{"formula": "CH3CHOH(ads) → CH3CHO(ads) + H(ads) on the Ru(0001) surface", "xc": "rev-vdW-DF2", "dTS(O-H), breaking bond [Å]": 1.38, "magnitude of the TS imaginary frequency with the slab atoms held fixed [cm-1]": 1337, "net Bader charge of the adsorbate at the transition state [e]": -0.42, "ZPE difference between transition state and initial state [eV]": -0.24}
{"formula": "conversion of adsorbed HCOOH and adsorbed iodine into adsorbed HCOO and adsorbed HI on Mo(111)", "xc": "rev-vdW-DF2", "dTS(O-H), breaking bond [Å]": 1.63, "transition-state H–I distance for the bond being formed [Å]": 1.75, "magnitude of the TS imaginary frequency with the slab atoms held fixed [cm-1]": 281, "net Bader charge of the adsorbate at the transition state [e]": -0.80, "ZPE difference between transition state and initial state [eV]": -0.12}